DFT results

compound  system  theory  min. d(Hf–Co), adsorbate Hf to surface Co [Å]  min. d(N–Co), adsorbate N to surface Co [Å]  largest Δr(Hf–N) upon adsorption [Å]  largest Δr(C–N) upon adsorption [Å]  largest Δr(C–H) upon adsorption [Å]
Hf(NEtMe)4 adsorbed on bare Co(0001)  undissociated, 0.68 molecules/nm²  r2SCAN+rVV10  3.03  2.14  0.102  0.026  0.016